BaPt4Al4 (I4/m), (100) surface, 8.7 Å film / r2SCAN / surface formation energy: 1.3 J/m²
MgZr2Pt (P4mm) / AM05 / DOS near EF (about ±0.4 eV): 0.586 states/eV per atom
TaSn2PtSe8 (P3m1), Ga substituting for Sn (site 2 of 2), 25% Ga / r²SCAN+rVV10 / DOS near EF (about ±0.4 eV): 0.323 states/eV per atom
Ti8Ta6Al (R-3), (10-11) surface, 11.8 Å film / HSE06 / DOS near EF (about ±0.2 eV): 0.706 states/eV per atom
Ba1 Ni1 O3 (P63mc), Nb-on-Ni substitution (Nb_{Ni}), 1 in 6 / r2SCAN / total magnetic moment per cell: 0.999 μ_B / maximum local spin moment: 0.830 μ_B
Al2 B5 N7 (C2) / r²SCAN+rVV10 / theoretical maximum bandgap in the neighbourhood of the Fermi energy: 4.186 eV / theoretical energy of the lowest unoccupied state relative to the highest occupied state: 4.186 eV
Ba2 Ir1 O6 Sr1 (C2/m) / r2SCAN / theoretical Eg: 0.5 eV
Al4 Mn1 Ru5 (P4/mmm), neutral antisite Mn on the Al sublattice (Mn_{Al}) (site 2 of 2), 40-atom cell, from the pure elements / PBEsol / formation enthalpy: 1.0 eV
Te4 V1 Zr1, neutral Te vacancy defect (Va_{Te}) (next to 1 V and 2 Zr) in a sheet, 36-atom cell / r2SCAN / out-of-plane distance between the outermost atoms: 3.834 Å / average displacement of first-nearest-neighbor atoms away from the defect site: 0.419 Å / greatest distance moved by any host atom: 0.555 Å
AuTlSb (Pna21), neutral Au vacancy (site 2 of 2), 24-atom cell / rev-vdW-DF2 / DOS near EF (about ±0.4 eV): 0.363 states/eV per atom
As8 Ir1 Pd3 (R-3) / HSE06 / DOS near EF (about ±0.4 eV): 0.256 states/eV per atom
Au1 Ca1 Sb1 (P63mc), (11-20) face, 7.0 Å film / AM05 / surface formation energy: 0.9 J/m²
MgTi5N6 (C2/m), W substituting for Ti (site 3 of 3), 1 in 15 / vdW-DF3-opt2 (remark: doubtful: it includes the strain energy of another functional's geometry) / substitutional energy: 3.2 eV
ZrTi2Mn (P4/mmm), (110) surface, 4.2 Å film / PBEsol / surface formation energy: 1.9 J/m²
Zr2PtSi2 (P4/mbm), (100) surface, 9.5 Å film / HSE06 / DOS near EF (about ±0.2 eV): 0.362 states/eV per atom
Cu1 Ni1 Rh1 Zn1 (F-43m), (110) face, 4.1 Å film / LDA / theoretical Eg: 0.0 eV